First-principles data

In3Ga3PSb5 in Pm, +1.6% uniaxial strain along [001] by r2SCAN => V/N 30.6 A^3/atom
Ag8Ni in I4/mmm, -1.5% (001) biaxial strain by r2SCAN+rVV10 => electronic DOS in a window of about ±0.2 eV centered on the Fermi energy 0.309 states/eV per atom, strain energy 1.563 meV/atom, mean in-plane stress σ∥ (positive = tensile) -0.864 GPa
CAsF5N2OS2 in P21/c by r2SCAN+rVV10 => E_f -1.23 eV atom⁻¹
Cs3K3P2 in R-3m by r2SCAN => ρ 2.436 g cm⁻³, mean NN distance 3.379 angstrom, cell parameter a 7.094 angstrom, c-axis length 27.12 angstrom, average of the 4 shortest interatomic distances from the P site 3.237 angstrom
C4OS5 in Pc by LDA => hole effective mass (harmonic mean over directions) 2.132 m0
Y3ScBi4O12 in Pm by r2SCAN => E_f -2.42 eV atom⁻¹
PdIn2F5 in P4/mmm, +1% biaxial strain in the (001) plane by PBEsol => electronic DOS in a window of about ±0.2 eV centered on the Fermi energy 0.066 states/eV per atom, strain energy -0.086 meV/atom, mean in-plane stress σ∥ (positive = tensile) 0.414 GPa
Cr4CoNiB4 in Pmmm by r2SCAN => V/N 8.6 A^3/atom
rock salt YN in Fm-3m by r2SCAN => bulk modulus B 170 GPa
Cs3TaSe4 in I-42m by GAM => E_f -0.90 eV atom⁻¹
FePd4Pt4 in C2/m by EAM (force field) => V/N 14.3 A^3/atom
Ni3InSnS2 in R-3m, -0.75% (0001) biaxial strain by r2SCAN => V/N 15.9 A^3/atom